Calculated properties

r2SCAN meta-GGA predicts that GaCr2C MAX phase (space group P63/mmc, #194) has a c33 of 371.0 GPa, a c44 of 151.2 GPa, an isotropic Poisson ratio (VRH) of 0.229, a longitudinal sound speed in the polycrystalline material of 7.379 km s⁻¹, a speed of sound (shear waves, polycrystal) of 4.376 km s⁻¹ and a Debye temperature from elastic wave velocities of 651.0 K.
MS-PBEl predicts that GaTi2C MAX phase (+1.2% uniaxial strain parallel to [0001]) has a density of states within about 0.2 eV of the Fermi energy of 0.333 states/eV per atom, an E_strained − E_unstrained of 1.583 meV per atom and a σ (uniaxial, tension positive) of 2.600 GPa.
r2SCAN meta-GGA predicts that GaAlZr6P (space group P-6, #174) has a cell parameter a of 7.515 Å, a unit-cell edge length c of 3.724 Å, a crystal density of 6.154 g/cm³ and a mean nearest-neighbour distance of 2.801 Å.
SevenNet-l3i5 (machine-learned potential) predicts that Mn23Si6 (space group Fm-3m, #225) (external pressure of 1.5 GPa) has a longitudinal sound speed in the polycrystalline material of 6.454 km s⁻¹, a speed of sound (shear waves, polycrystal) of 3.356 km s⁻¹ and a Debye temperature from elastic wave velocities of 490.6 K.
vdW-DF-C09 predicts that ordered Ba0.5Ca0.5HfO3 (space group Amm2, #38) (remark: doubtful) has a hole conductivity effective mass (directional harmonic mean) of 1.633 m₀.
HISS predicts that Pt6HfY (space group P4/mmm, #123) has a volume per atom of 16.4 A^3/atom.
r2SCAN+rVV10 gives C8H20Cu2I2N4S4 (space group P-1, #2) (external pressure of 2 GPa) a theoretical E_gap of 2.15 eV.
EAM (force field) gives Au3Ag5 (space group P2/m, #10) (remark: without LO-TO splitting) an ω_max(Γ) of 167 cm-1.
DFT (PBEsol) predicts that Ag4Au2PtNi (space group Pm, #6) has a density of states within about 0.2 eV of the Fermi energy of 0.472 states/eV per atom.
DFT-LDA gives NiPtCoSi3 (space group Pmm2, #25) (-1.2% uniaxial strain parallel to [100]) a density of states within about 0.2 eV of the Fermi energy of 0.549 states/eV per atom.
SCAN0 gives HfBaSe3 (space group Amm2, #38) a theoretical E_gap of 1.77 eV.
r2SCAN meta-GGA predicts that GaLaH4F2 (space group I4/mmm, #139) (remark: doubtful) has a hole conductivity effective mass (directional harmonic mean) of 0.536 m₀.